Computed values

Ti2TaSn(110) slab (P4/mmm, No. 123), thickness t = 4.8 Å by PET-OMat-S (machine-learned potential) -> E_surf 1.50 J m⁻²
barium zinc oxysulfide (BaZnOS) (Pca21, No. 29), (100) facet, thickness t = 15.6 Å by DFT (PBEsol) -> E_surf 0.41 J m⁻²
Ba6Mg2In (Fmmm), (100) surface, 12.1 Å film by r2SCAN+SOC (remark: doubtful: it includes the strain energy of another functional's geometry) -> E_surf 0.38 J m⁻²
BaAu2Sn(11-20) slab (R-3m, No. 166), thickness t = 11.9 Å by PBEsol+D3 (remark: doubtful: it includes the strain energy of another functional's geometry) -> E_surf 0.89 J m⁻²
Ta2Nb5(0001) slab (R-3m, No. 166), thickness t = 13.3 Å by HSE12s (remark: doubtful: it includes the strain energy of another functional's geometry) -> E_surf 2.95 J m⁻²
In2Ga3P5(100) slab (I-4m2, No. 119), thickness t = 4.0 Å by vdW-DF3-opt2 (remark: doubtful: it includes the strain energy of another functional's geometry) -> E_surf 0.70 J m⁻²
Co7Pt6 (R-3m), (10-11) surface, 8.1 Å film by MACE-MPA-0 (machine-learned potential) -> E_surf 1.90 J m⁻²
Ti3Cu4Si2(10-10) slab (P-62m, No. 189), thickness t = 5.2 Å by hybrid DFT (HSE06) (remark: doubtful: it includes the strain energy of another functional's geometry) -> E_surf 2.42 J m⁻²
Mg2RuGa(10-10) slab (P63/mmc, No. 194), thickness t = 14.9 Å by r2SCAN+SOC (remark: doubtful: it includes the strain energy of another functional's geometry) -> E_surf 1.60 J m⁻²
NbWMo (I4mm), (100) surface, 11.1 Å film by hybrid DFT (HSE06) (remark: doubtful: it includes the strain energy of another functional's geometry) -> E_surf 3.81 J m⁻²
MgCdTe2(110) slab (Pmc21, No. 26), thickness t = 15.8 Å by BLYP+D3(BJ) (remark: doubtful: it includes the strain energy of another functional's geometry) -> E_surf 0.51 J m⁻²
RbHgF2Br(010) slab (P21/m, No. 11), thickness t = 7.3 Å by DFT (PBEsol) -> E_surf 0.14 J m⁻²
Li2BaCaP2(11-20) slab (P-3m1, No. 164), thickness t = 11.0 Å by DFT (PBEsol) -> E_surf 0.80 J m⁻²
NbW8(100) slab (I4/mmm, No. 139), thickness t = 4.8 Å by DFT (r2SCAN) -> E_surf 4.52 J m⁻²
SrPbSe2(110) slab (P4/mmm, No. 123), thickness t = 15.4 Å by r2SCAN+SOC (remark: doubtful: it includes the strain energy of another functional's geometry) -> E_surf 0.22 J m⁻²
Ag2AuGaF6(010) slab (C2/m, No. 12), thickness t = 17.1 Å by SevenNet-l3i5 (machine-learned potential) -> E_surf 0.22 J m⁻²
Ag2CuSnTe4(100) slab (I-42m, No. 121), thickness t = 12.2 Å by MACE-MPA-0 (machine-learned potential) -> E_surf 0.35 J m⁻²
MgZn4O5(010) slab (Immm, No. 71), thickness t = 6.4 Å by hybrid DFT (HSE06) -> E_surf 0.75 J m⁻²
PtZn3(100) slab (I4/mmm, No. 139), thickness t = 7.5 Å by hybrid DFT (HSE06) (remark: doubtful: it includes the strain energy of another functional's geometry) -> E_surf 1.38 J m⁻²
SrCuNiP2 (I-4m2), (100) surface, 6.0 Å film by DFT (PBEsol) -> E_surf 1.18 J m⁻²
Au3In5Sn(100) slab (Imm2, No. 44), thickness t = 9.2 Å by DFT (PBEsol) -> E_surf 0.69 J m⁻²
BaSc2As2 (I4/mmm), (101) surface, 12.5 Å film by DFT (PBEsol) -> E_surf 0.94 J m⁻²
AuCu5Sn6(11-20) slab (P-31m, No. 162), thickness t = 3.6 Å by BLYP (remark: doubtful: it includes the strain energy of another functional's geometry) -> E_surf 0.45 J m⁻²
Ti2Ni(101) slab (I4/mcm, No. 140), thickness t = 13.2 Å by DFT (r2SCAN) -> E_surf 2.13 J m⁻²